Simulation summary

compound; symmetry; system; measured; functional; remark; result
Li₆SbBi; R3̄m; biaxially strained by -0.5% in the (0001) plane; -; DFT-r2SCAN; doubtful; shortest distance from Li to its first shell of neighbours 2.824 Å
FeBr2; P42/mnm; -; FeBr2 (hexagonal, P-3m1): ordered moment 4.4 μB (for Fe, neutron diffraction); WC; not the ground state; "density of states within about 0.2 eV of the Fermi level 1.408 states/eV per atom; spin polarisation near the Fermi level -100 %; largest spin moment on one atom 3.338 μB"
ordered Sn₀.₂Si₀.₈; C2/m; lattice parameters set to GeSi₄ values; -; PW91; -; density of states within about 0.2 eV of the Fermi level 0.091 states/eV per atom
Ta₂NbSi₆; C222; biaxially strained by +1% in the (001) plane; -; DFT-PBE; -; volume 14.9 Å³ per atom
Ti₄Al₃C₆; P6₃/mmc; lattice parameters set to Zr₄Al₃C₆ values; -; DFT-PBEsol; -; "mean distance to the nearest neighbour 2.144 Å; mean distance from the Ti site to its 6 nearest neighbours 2.324 Å"
B6N5As; R32; -; -; optB86b-vdW; -; calculated band gap 1.65 eV
Ti₃Ta₅C₄; P3m1; -; -; PET-OMat-S (machine-learned potential); without LO-TO splitting; highest zone-center phonon frequency 653 cm⁻¹
GeSi3O8; P3; -2.4% biaxial strain in the (0001) plane; -; PET-OMAD-S (machine-learned potential); -; volume 15.6 Å³ per atom
Mg₄As₂Se; P6̄m2; -; -; revTPSS; doubtful: it includes the strain energy of another functional's geometry; formation energy -0.65 eV per atom
ordered Ga₁.₅Al₀.₅O₃; Cm; uniaxial strain ∥ [010]: -1.2%; -; DFT-PBE; -; volume 10.7 Å³ per atom
CuAlO2; P4mm; -; -; LAK; doubtful: it includes the strain energy of another functional's geometry; formation energy -1.56 eV per atom
InGa₂N₃; I4̄m2; uniaxial strain ∥ [001]: +1%; -; DFT (LDA); -; hole mass (harmonic mean over directions) 0.215 m_e